Relaxed structures from a DFT study of C on Si's site next to Sn on Si's site in SiO2 (P3221)

They can include metastable forms and reference structures, such as a clean host or a free molecule. Learned potentials proposed many of the starting structures, and made any amorphous part.

A periodic cell (CO96Si46Sn, charge +1, net moment 1 μB), relaxed in HSE06:
144
Lattice="-12.4556 4.3147 0 -2.4911 -12.9442 0 7.4733 4.3147 10.9336" pbc="T T T"
Si -11.131 -2.051 0.003
Si -8.648 2.252 0.009
Si -3.753 -6.193 0.079
O -4.633 -10.484 0.624
C -13.705 -5.901 0.643
O -2.285 -6.089 0.734
O -9.722 -1.788 0.727
O -4.752 -1.796 0.697
O -12.217 2.471 0.7
O -7.199 2.483 0.677
O -7.395 -6.072 0.847
O -12.448 -6.003 0.815
O -9.96 -6.802 0.911
O -2.265 -2.584 1.081
O -12.238 -2.48 1.097
O -7.235 -2.544 1.102
O -9.704 1.815 1.146
O -4.677 1.787 1.093
O -4.815 -6.631 1.198
O -2.049 -10.993 1.283
Si -3.655 -10.824 1.844
Si -11.232 -6.585 1.841
Si -1.189 -6.537 1.833
Si -8.642 -2.259 1.829
Si -3.67 -2.255 1.802
Si -11.146 2.034 1.828
Si -6.116 2.043 1.795
Si -6.249 -6.476 1.903
O -11.708 -7.951 2.502
O -1.627 -7.934 2.523
O -9.156 -3.615 2.538
O -11.615 0.663 2.527
O -6.6 0.702 2.548
O -1.518 0.721 2.52
O -6.633 -7.888 2.564
O -4.185 -3.575 2.571
O -3.574 -9.629 2.897
O -11.03 -5.427 2.915
O -8.477 -1.101 2.939
O -3.45 -1.051 2.86
O -5.994 3.228 2.883
O -1.061 -5.403 2.966
O -6.128 -5.332 3.026
O 1.406 -1.127 2.957
Si -7.584 -8.617 3.637
Si -2.592 -8.576 3.647
Si -10.095 -4.317 3.639
Si -7.568 0.021 3.649
Si -2.515 0.019 3.608
Si -5.133 -4.254 3.688
Si -0.092 -4.317 3.662
Si -10.112 4.287 3.662
O -8.563 -7.546 4.34
O -3.495 -7.438 4.312
O -11.081 -3.248 4.322
O -8.535 1.12 4.327
O -3.437 1.156 4.275
O -1.001 -3.201 4.379
O -6.066 -3.143 4.377
O 1.421 1.093 4.355
O -1.702 -9.338 4.746
O -1.613 -0.68 4.74
O -4.146 3.645 4.742
O -9.18 -5.028 4.755
O -4.199 -4.956 4.804
O 0.843 -5.027 4.765
O -6.672 -0.641 4.82
O -9.136 3.624 4.76
Si -3.609 2.289 5.415
Si -8.688 -6.39 5.463
Si 1.274 -6.415 5.452
Si -3.686 -6.33 5.467
Si -6.191 -2.011 5.51
Si -1.145 -2.034 5.481
Si -8.645 2.257 5.467
Si 1.297 2.256 5.47
O -9.738 -1.911 6.143
O 2.731 2.532 6.146
O -2.195 2.583 6.126
O -7.259 -6.126 6.158
O -2.291 -6.062 6.223
O -4.757 -1.776 6.2
O 0.263 -1.762 6.215
O -7.206 2.474 6.165
O -4.767 -6.899 6.517
O -4.67 1.797 6.52
O 0.196 -6.852 6.565
O -7.242 -2.504 6.637
O -2.243 -2.475 6.578
O 2.757 -2.505 6.61
O 0.252 1.798 6.605
O -7.255 6.088 6.586
Si -6.182 -6.651 7.235
Si -6.092 2.003 7.235
Si -1.205 -6.567 7.305
Si -8.722 -2.46 7.263
Si 1.329 -2.253 7.324
Si -3.666 -2.239 7.285
Si 3.764 2.011 7.273
Si -1.183 2.082 7.279
O -9.196 -3.887 7.841
O -6.457 0.558 7.879
O 3.253 0.625 7.912
O -1.735 0.719 7.934
O -4.198 4.93 7.916
O -1.694 -7.933 8
O -4.126 -3.628 7.984
O 0.845 -3.641 7.981
O -5.977 -5.533 8.385
O -1.026 -5.429 8.433
O -3.558 -1.112 8.431
O -6.006 3.103 8.417
O -1.057 3.205 8.427
O 1.452 -1.149 8.497
O 3.861 3.089 8.471
O 3.697 -5.792 8.553
Si -5.052 -4.405 9.039
Si 2.369 -8.751 9.079
Si -0.062 -4.337 9.117
Si -2.605 0.01 9.086
Si 2.349 0.041 9.114
Si -5.085 4.252 9.079
Si -0.132 4.324 9.125
Sn -7.67 -0.079 9.194
O -6.072 -3.208 9.579
O 1.4 1.179 9.745
O 1.5 -7.586 9.779
O -6.022 5.348 9.795
O -1.088 5.429 9.806
O -0.979 -3.243 9.861
O 3.69 -3.012 9.863
O -3.539 1.072 9.855
O -1.61 -0.687 10.143
O -4.174 -5.005 10.245
O 0.91 -5.048 10.194
O -4.109 3.614 10.19
O 5.834 3.555 10.197
O 3.301 -0.494 10.31
O 0.795 3.667 10.27
O -6.64 -0.674 10.808
Si 1.369 -6.424 10.885
Si -1.234 -2.049 10.905
Si 6.296 2.186 10.914
Si 1.293 2.28 10.923

A periodic cell (CO96Si46Sn), relaxed in HSE06:
144
Lattice="-12.4556 4.3147 0 -2.4911 -12.9442 0 7.4733 4.3147 10.9336" pbc="T T T"
Si -8.769 -6.383 0.002
Si -3.708 -6.384 0.01
C -13.795 -6.267 0.065
Si -8.618 2.226 0.093
O -12.452 -6.215 0.434
O -4.647 -10.396 0.597
O -9.741 -1.77 0.67
O -4.745 -1.789 0.695
O -7.151 2.404 0.725
O -12.166 2.456 0.675
O -7.42 -6.139 0.842
O -2.343 -6.095 0.808
O -9.986 -6.802 0.973
O -4.872 -6.837 1.029
O -2.236 -2.553 1.08
O -7.251 -2.536 1.1
O -12.263 -2.418 1.109
O -4.632 1.763 1.127
O -2.081 -10.935 1.176
O -9.675 1.699 1.196
Si -11.407 -6.517 1.675
Si -3.599 -10.773 1.759
Si -6.233 -6.565 1.843
Si -8.683 -2.257 1.786
Si -3.644 -2.222 1.794
Si -11.122 2.009 1.836
Si -6.069 1.969 1.83
Si -1.213 -6.532 1.869
O -11.805 -7.825 2.519
O 0.824 -3.657 2.537
O -9.211 -3.613 2.474
O -6.561 0.61 2.543
O -1.56 0.793 2.466
O -6.633 -7.926 2.605
O -1.642 -7.894 2.607
O -4.146 -3.542 2.565
O -11.24 -5.268 2.699
O -3.447 -1.011 2.839
O -3.588 -9.622 2.885
O -6.012 -5.374 2.905
O -8.538 -1.102 2.9
O 1.44 -1.134 2.943
O -5.965 3.132 2.934
O -1.074 -5.391 2.997
Si -10.211 -4.322 3.523
Si -5.089 -4.281 3.641
Si -7.598 -0.012 3.616
Si -2.513 0.081 3.565
Si -7.591 -8.674 3.663
Si -2.624 -8.598 3.672
Si -0.101 -4.311 3.681
Si -10.112 4.308 3.661
O -8.63 -7.636 4.314
O -11.04 -3.208 4.343
O -8.533 1.123 4.269
O -3.472 1.146 4.306
O -3.565 -7.526 4.419
O -6.051 -3.207 4.364
O -1.014 -3.18 4.366
O 1.387 1.018 4.453
O -9.317 -5.146 4.581
O -4.152 -4.987 4.744
O -1.573 -0.628 4.665
O -9.09 3.62 4.718
O -1.721 -9.378 4.753
O 0.844 -5.003 4.792
O -6.748 -0.701 4.794
O -4.197 3.613 4.822
Si -8.753 -6.428 5.369
Si -1.148 -1.978 5.427
Si -8.659 2.233 5.435
Si 1.312 -6.382 5.483
Si -3.713 -6.338 5.501
Si -6.183 -2.041 5.468
Si -3.682 2.238 5.478
Si 1.268 2.234 5.503
O -7.305 -6.131 6.018
O -4.745 -1.685 6.096
O -2.291 -6.096 6.216
O -9.72 -1.826 6.213
O 0.253 -1.731 6.173
O -7.254 2.365 6.214
O -2.273 2.539 6.195
O 2.699 2.536 6.179
O 2.698 -2.533 6.528
O -2.247 -2.377 6.528
O 0.218 -6.837 6.579
O -4.819 -6.729 6.612
O -7.197 -2.528 6.632
O -4.749 1.701 6.571
O -7.271 6.1 6.552
O 0.219 1.822 6.652
Si -6.31 -6.587 7.214
Si -3.682 -2.162 7.211
Si -1.198 -6.569 7.301
Si -8.635 -2.277 7.325
Si 1.301 -2.251 7.278
Si -6.161 1.933 7.325
Si -1.216 2.095 7.325
Si 3.777 2.057 7.28
O -4.159 -3.56 7.838
O -4.271 4.933 7.832
O -1.674 -7.935 8.009
O -9.108 -3.665 7.985
O 0.794 -3.607 7.986
O -1.71 0.737 8.022
O 3.298 0.689 7.976
O -6.561 0.579 8.122
O -6.386 -5.515 8.414
O -1.052 -5.417 8.417
O -3.588 -1.057 8.381
O 1.456 -1.119 8.414
O -6.053 3.122 8.414
O 3.945 3.195 8.41
O -1.099 3.261 8.43
O 3.977 -5.47 8.48
Si -5.117 4.274 9.039
Si 2.413 -8.661 9.108
Si -0.116 -4.313 9.118
Si -2.644 0.018 9.116
Si 2.385 -0.005 9.107
Si -0.132 4.342 9.13
Sn -5.298 -4.176 9.245
Si -7.536 -0.087 9.236
O 1.483 -7.543 9.797
O -1.058 -3.233 9.847
O 1.45 1.097 9.818
O -6.031 5.379 9.775
O -1.057 5.471 9.818
O 3.989 -3.244 9.861
O -3.596 1.081 9.858
O -6.523 -2.88 10.002
O -4.128 3.635 10.143
O 0.834 -5.022 10.215
O -1.68 -0.696 10.189
O 3.336 -0.705 10.203
O 0.795 3.622 10.238
O 5.84 3.589 10.223
O -4.116 -4.957 10.524
O -6.701 -0.711 10.512
Si 1.367 -6.376 10.903
Si 6.323 2.211 10.906
Si -3.702 2.29 10.918
Si 1.3 2.256 10.931

A periodic cell (CO96Si46Sn, charge +1, net moment 1 μB), relaxed in DD-r2SCAN (41.7% exact exchange):
144
Lattice="-12.2604 4.2471 0 -2.4521 -12.7414 0 7.3562 4.2471 10.7833" pbc="T T T"
Si -10.953 -2.001 0.007
Si -8.504 2.241 0.015
Si -3.674 -6.087 0.085
O -4.525 -10.314 0.585
C -13.469 -5.811 0.636
O -7.049 2.454 0.644
O -2.198 -5.99 0.691
O -9.526 -1.77 0.676
O -4.636 -1.763 0.656
O -11.983 2.428 0.656
O -7.212 -5.974 0.779
O -12.221 -5.919 0.78
O -9.75 -6.699 0.951
O -12 -2.458 1.131
O -7.077 -2.512 1.127
O -2.188 -2.548 1.104
O -4.567 1.753 1.112
O -4.681 -6.542 1.232
O -9.511 1.78 1.169
O -1.99 -10.824 1.288
Si -3.591 -10.681 1.816
Si -11.047 -6.513 1.825
Si -1.159 -6.461 1.817
Si -8.5 -2.255 1.805
Si -3.606 -2.245 1.781
Si -10.962 1.974 1.806
Si -6.013 1.984 1.776
Si -6.132 -6.407 1.874
O -11.547 -7.877 2.441
O -1.516 0.661 2.447
O -1.634 -7.85 2.465
O -6.559 -7.818 2.479
O -9.04 -3.611 2.464
O -4.147 -3.569 2.495
O -11.456 0.606 2.46
O -6.527 0.639 2.473
O -3.544 -9.529 2.899
O -10.891 -5.389 2.926
O -8.38 -1.131 2.937
O -3.425 -1.08 2.87
O -5.926 3.122 2.898
O -1.07 -5.361 2.97
O -6.056 -5.304 3.025
O 1.354 -1.153 2.955
Si -7.492 -8.487 3.589
Si -2.585 -8.448 3.608
Si -9.968 -4.254 3.593
Si -5.08 -4.197 3.637
Si -0.119 -4.25 3.617
Si -7.481 0.01 3.6
Si -2.501 0.017 3.562
Si -9.983 4.211 3.619
O -8.45 -7.384 4.239
O -3.482 -7.298 4.232
O -10.939 -3.157 4.222
O -8.427 1.131 4.239
O -3.404 1.182 4.176
O -5.998 -3.065 4.278
O -1.014 -3.108 4.281
O 1.37 1.108 4.265
O -1.697 -9.154 4.728
O -9.062 -4.907 4.735
O 0.803 -4.907 4.747
O -1.611 -0.624 4.72
O -9.019 3.597 4.737
O -4.099 3.634 4.72
O -4.15 -4.843 4.773
O -6.591 -0.602 4.785
Si -3.536 2.278 5.34
Si -8.541 -6.27 5.39
Si 1.266 -6.297 5.378
Si -3.615 -6.211 5.399
Si -6.083 -1.968 5.433
Si -1.114 -1.979 5.409
Si -8.494 2.234 5.397
Si 1.288 2.237 5.402
O -7.102 -6.033 6.045
O -9.536 -1.893 6.009
O -7.043 2.433 6.042
O -2.11 2.546 6.005
O 2.733 2.484 6.033
O -2.197 -5.972 6.092
O -4.637 -1.756 6.076
O 0.31 -1.736 6.092
O -4.641 -6.771 6.489
O 0.248 -6.757 6.52
O -2.16 -2.442 6.531
O -4.544 1.764 6.466
O -7.098 5.977 6.529
O -7.085 -2.483 6.577
O 2.765 -2.478 6.563
O 0.293 1.764 6.559
Si -5.978 1.946 7.136
Si -6.075 -6.56 7.15
Si -1.17 -6.493 7.205
Si -8.572 -2.448 7.154
Si -3.597 -2.232 7.188
Si 1.325 -2.242 7.225
Si -1.154 2.027 7.182
Si 3.721 1.951 7.177
O -9.068 -3.861 7.712
O -6.374 0.514 7.746
O -4.088 -3.613 7.847
O 0.813 -3.626 7.836
O 3.186 0.574 7.783
O -1.734 0.669 7.788
O -4.142 4.818 7.789
O -1.693 -7.853 7.855
O -5.932 -5.467 8.319
O -5.928 3.018 8.329
O -1.075 3.118 8.348
O 3.615 -5.726 8.433
O -1.036 -5.386 8.353
O 1.404 -1.167 8.411
O -3.53 -1.136 8.351
O 3.784 3.003 8.384
Si -5.006 -4.332 8.926
Si 2.307 -8.613 8.957
Si -0.089 -4.269 8.99
Si -2.6 0.013 8.958
Si 2.288 0.033 8.993
Si -5.033 4.187 8.959
Si -0.16 4.253 9.002
Sn -7.564 -0.097 9.07
O -6.029 -3.132 9.441
O 1.444 -7.435 9.611
O 1.356 1.185 9.587
O -5.962 5.305 9.619
O -1.091 5.385 9.642
O -0.996 -3.147 9.674
O 3.631 -2.951 9.718
O -3.525 1.1 9.673
O -1.62 -0.626 10.048
O -4.137 -4.885 10.144
O 0.87 -4.929 10.092
O 5.72 3.542 10.096
O -4.084 3.6 10.104
O 3.227 -0.465 10.199
O 0.757 3.638 10.161
Si 1.353 -6.304 10.735
O -6.538 -0.663 10.664
Si -1.2 -1.99 10.753
Si 6.205 2.171 10.765
Si 1.283 2.259 10.776

A periodic cell (CO96Si46Sn), relaxed in DD-r2SCAN (41.7% exact exchange):
144
Lattice="-12.2604 4.2471 0 -2.4521 -12.7414 0 7.3562 4.2471 10.7833" pbc="T T T"
Si -3.62 -6.252 0.018
Si -8.617 -6.249 0.001
Si -6.058 -2 0.008
C -13.572 -6.151 0.074
Si -8.463 2.217 0.1
O -12.235 -6.109 0.417
O -4.541 -10.22 0.571
O -9.53 -1.74 0.634
O -11.925 2.429 0.637
O -4.617 -1.751 0.654
O -6.991 2.375 0.692
O -7.243 -6.039 0.781
O -2.233 -5.977 0.756
O -9.789 -6.675 1.001
O -4.724 -6.72 1.076
O -7.081 -2.49 1.139
O -2.148 -2.506 1.115
O -12.006 -2.388 1.148
O -2.023 -10.761 1.188
O -9.474 1.676 1.221
O -4.517 1.729 1.153
Si -3.537 -10.625 1.744
Si -11.222 -6.431 1.661
Si -6.115 -6.484 1.822
Si -8.527 -2.243 1.775
Si -3.572 -2.208 1.78
Si -5.961 1.912 1.817
Si -10.93 1.961 1.817
Si -1.169 -6.447 1.851
O -9.082 -3.599 2.41
O -1.559 0.736 2.4
O -6.552 -7.852 2.523
O -1.647 -7.805 2.533
O -11.63 -7.747 2.46
O 0.793 -3.637 2.469
O -4.109 -3.533 2.489
O -6.485 0.555 2.48
O -11.097 -5.217 2.711
O -3.551 -9.521 2.897
O -5.951 -5.333 2.921
O 1.395 -1.152 2.948
O -8.43 -1.128 2.918
O -3.419 -1.038 2.86
O -5.894 3.034 2.949
O -1.07 -5.345 3.006
Si -10.076 -4.245 3.485
Si -2.5 0.084 3.528
Si -7.495 -8.537 3.616
Si -2.609 -8.457 3.628
Si -5.04 -4.211 3.598
Si -0.12 -4.233 3.638
Si -7.503 -0.012 3.582
Si -9.977 4.243 3.623
O -8.514 -7.466 4.211
O -10.889 -3.097 4.246
O -8.419 1.143 4.193
O -3.442 1.179 4.216
O -3.539 -7.359 4.32
O -5.984 -3.109 4.272
O -1.022 -3.079 4.266
O 1.338 1.052 4.358
O -9.196 -5.013 4.579
O -1.711 -9.172 4.74
O -4.112 -4.857 4.727
O -1.572 -0.564 4.658
O -8.972 3.602 4.705
O 0.813 -4.865 4.776
O -6.656 -0.642 4.78
O -4.149 3.61 4.798
Si -8.603 -6.304 5.302
Si -3.644 -6.21 5.432
Si 1.307 -6.247 5.413
Si -6.066 -1.981 5.404
Si -1.111 -1.919 5.361
Si -8.504 2.221 5.377
Si -3.604 2.24 5.408
Si 1.265 2.233 5.435
O -7.147 -6.038 5.913
O -4.614 -1.657 5.98
O -2.209 -5.997 6.098
O -9.517 -1.789 6.096
O 0.308 -1.704 6.052
O -7.084 2.339 6.102
O -2.178 2.52 6.071
O 2.711 2.504 6.058
O 0.263 -6.726 6.53
O 2.713 -2.498 6.497
O -2.154 -2.345 6.491
O -4.615 1.687 6.526
O -7.108 5.993 6.503
O -4.701 -6.627 6.563
O -7.029 -2.483 6.589
O 0.27 1.803 6.609
Si -6.197 -6.505 7.122
Si -3.603 -2.151 7.119
Si -1.166 -6.488 7.206
Si -8.481 -2.251 7.231
Si 1.297 -2.239 7.188
Si -6.04 1.891 7.235
Si -1.18 2.049 7.226
Si 3.735 2.006 7.184
O -4.117 -3.536 7.705
O -4.211 4.821 7.712
O 0.759 -3.591 7.847
O 3.217 0.644 7.834
O -1.672 -7.852 7.866
O -8.978 -3.635 7.852
O -1.71 0.688 7.859
O -6.462 0.535 7.987
O -6.303 -5.458 8.326
O -1.061 -5.374 8.348
O -3.552 -1.08 8.308
O 1.405 -1.139 8.345
O -5.971 3.044 8.346
O 3.867 3.113 8.332
O 3.889 -5.403 8.396
O -1.107 3.17 8.364
Si -5.056 4.215 8.931
Si 2.354 -8.517 8.99
Si -0.144 -4.243 9
Si -2.627 0.028 8.987
Si 2.319 -0.001 8.988
Si -0.154 4.275 9.013
Sn -5.235 -4.111 9.124
Si -7.431 -0.082 9.116
O 1.437 -7.378 9.633
O -5.961 5.341 9.616
O 3.921 -3.154 9.703
O -1.077 -3.136 9.672
O -3.559 1.12 9.682
O 1.401 1.12 9.659
O -1.057 5.425 9.662
O -6.43 -2.811 9.862
O 0.791 -4.897 10.124
O -1.669 -0.627 10.085
O 3.264 -0.648 10.103
O -4.084 3.632 10.063
O 0.768 3.609 10.142
O 5.73 3.58 10.127
O -4.065 -4.845 10.414
O -6.605 -0.672 10.395
Si 1.353 -6.25 10.762
Si 6.241 2.205 10.765
Si -3.621 2.282 10.78

A periodic cell (CO96Si46Sn, charge +1, net moment 1 μB), relaxed in r2SCAN:
144
Lattice="-12.2978 4.2601 0 -2.4596 -12.7802 0 7.3787 4.2601 10.8319" pbc="T T T"
Si -10.98 -1.992 0.006
Si -8.528 2.264 0.016
Si -3.672 -6.109 0.082
O -4.524 -10.339 0.569
C -13.483 -5.823 0.629
O -9.521 -1.766 0.644
O -4.625 -1.755 0.641
O -11.993 2.45 0.634
O -7.052 2.489 0.629
O -7.184 -5.977 0.737
O -2.169 -6.013 0.661
O -12.217 -5.93 0.77
O -9.731 -6.729 1
O -2.168 -2.563 1.129
O -4.566 1.746 1.141
O -11.998 -2.468 1.169
O -7.071 -2.532 1.162
O -9.516 1.774 1.195
O -1.971 -10.886 1.27
O -4.653 -6.592 1.262
Si -3.588 -10.732 1.81
Si -1.149 -6.487 1.827
Si -8.524 -2.275 1.811
Si -3.609 -2.26 1.792
Si -10.992 1.973 1.813
Si -6.036 1.983 1.787
Si -11.063 -6.548 1.85
Si -6.135 -6.444 1.871
O -11.575 -7.937 2.44
O -6.595 -7.873 2.449
O -9.079 -3.653 2.449
O -1.512 0.629 2.435
O -1.626 -7.894 2.472
O -4.161 -3.607 2.49
O -11.498 0.584 2.451
O -6.567 0.613 2.454
O -3.548 -9.585 2.921
O -3.455 -1.097 2.909
O -5.97 3.108 2.946
O -10.947 -5.428 2.982
O -1.104 -5.382 2.999
O -8.444 -1.154 2.971
O 1.336 -1.171 2.989
O -6.087 -5.346 3.051
Si -7.527 -8.511 3.601
Si -2.594 -8.476 3.627
Si -10.009 -4.266 3.616
Si -0.136 -4.257 3.633
Si -7.526 0.007 3.611
Si -2.516 0.022 3.578
Si -10.025 4.223 3.641
Si -5.105 -4.217 3.653
O -8.495 -7.384 4.232
O -3.521 -7.315 4.225
O -10.993 -3.146 4.224
O -8.48 1.149 4.239
O -3.429 1.214 4.165
O -6.04 -3.068 4.279
O -1.045 -3.094 4.277
O 1.352 1.132 4.261
O -1.702 -9.152 4.784
O -9.086 -4.89 4.782
O 0.794 -4.891 4.791
O -4.168 -4.841 4.817
O -6.62 -0.582 4.815
O -1.626 -0.593 4.774
O -9.057 3.633 4.79
O -4.106 3.684 4.757
Si -8.558 -6.278 5.416
Si 1.276 -6.3 5.403
Si -3.621 -6.232 5.421
Si -1.119 -1.975 5.438
Si -8.519 2.247 5.426
Si -3.536 2.304 5.358
Si 1.299 2.252 5.432
Si -6.098 -1.965 5.452
O -9.534 -1.88 6.007
O 2.769 2.493 6.044
O -2.086 2.567 6.01
O -7.095 -6.042 6.054
O -2.175 -5.992 6.091
O -4.627 -1.74 6.072
O 0.33 -1.732 6.104
O -7.044 2.451 6.052
O -4.627 -6.815 6.541
O -4.531 1.77 6.51
O 0.282 -6.783 6.579
O -7.08 -2.495 6.631
O -2.151 -2.467 6.585
O 2.794 -2.503 6.616
O 0.321 1.756 6.615
O -7.091 5.978 6.578
Si -6.085 -6.6 7.184
Si -1.167 -6.525 7.238
Si -8.594 -2.457 7.183
Si -3.613 -2.239 7.218
Si -5.988 1.943 7.167
Si 3.743 1.942 7.213
Si -1.152 2.026 7.216
Si 1.33 -2.261 7.261
O -9.106 -3.887 7.727
O -6.374 0.474 7.743
O 3.199 0.546 7.81
O -1.744 0.646 7.804
O -4.164 4.792 7.796
O -1.696 -7.909 7.872
O 0.805 -3.666 7.852
O -4.142 -3.638 7.856
O -5.964 -5.523 8.388
O -1.072 -5.417 8.41
O -3.564 -1.152 8.41
O -5.97 3.002 8.395
O 3.781 2.996 8.441
O -1.104 3.115 8.407
O 3.587 -5.752 8.485
O 1.385 -1.185 8.471
Si 2.3 -8.633 8.997
Si -5.057 -4.342 8.979
Si -0.111 -4.282 9.031
Si -2.624 0.019 9.001
Si 2.286 0.029 9.04
Si -5.064 4.198 9
Si -0.171 4.267 9.044
Sn -7.585 -0.101 9.103
O -6.058 -3.105 9.444
O 1.414 -7.443 9.635
O 1.34 1.2 9.618
O -6.005 5.343 9.635
O -1.032 -3.135 9.69
O 3.617 -2.944 9.727
O -3.568 1.129 9.689
O -1.109 5.427 9.664
O -1.64 -0.594 10.124
O -4.169 -4.864 10.218
O 0.855 -4.917 10.163
O -4.105 3.647 10.176
O 5.733 3.587 10.161
O 0.751 3.672 10.231
O 3.231 -0.451 10.271
O -6.533 -0.62 10.734
Si 1.352 -6.314 10.785
Si -1.192 -1.981 10.801
Si 6.229 2.192 10.809
Si 1.292 2.273 10.83
